Computed values

- HfTaNbSi6 (P2): DFT-r2SCAN volume 14.9 Å³/atom
- KMg4SbBi2 (P4/mmm): TM volume 30.2 Å³/atom
- Rh2Cd3In (Fmmm): MACE-MPA-0 (machine-learned potential) volume 21.8 Å³/atom
- KInC2O6 (R-3): DFT-r2SCAN volume 13.2 Å³/atom
- SrMgCu2Cd2 (P-3m1): DFT-PBEsol volume 21.4 Å³/atom
- Hg2ZnSeTe2 (Imm2), uniaxially strained by -2.4% along [100]: DFT-PBEsol volume 29.9 Å³/atom
- Mg2Cd2STe3 (Pmm2): DFT-PBEsol volume 30.9 Å³/atom
- InAlO3 (Pm-3m): SevenNet-l3i5 (machine-learned potential) volume 10.3 Å³/atom
- Sc4Ga5Si3 (Cm): DFT-HSE06 volume 17.7 Å³/atom
- PbCdSTe (R3m): DFT-HSE06 volume 33.5 Å³/atom
- KRb3Sr4Bi3As (I4mm): DFT-r2SCAN volume 45.6 Å³/atom
- In3SbP3As (Amm2): DFT-HSE06 volume 25.7 Å³/atom